Computed values

Crystal & Symmetry & Method & Result \\
\hline
Sr3SeO6 & R-3 & r2SCAN meta-GGA & elastic constant (C15) -0.1 GPa \\
hexagonal Y$_{3}$Mn$_{2}$C$_{6}$ & P6$_{3}$/m & r2SCAN meta-GGA & elastic constant (C11) 250 GPa; elastic constant (C12) 123 GPa; elastic constant (C13) 57.6 GPa; elastic constant (C33) 286 GPa; elastic constant (C44) 50.6 GPa \\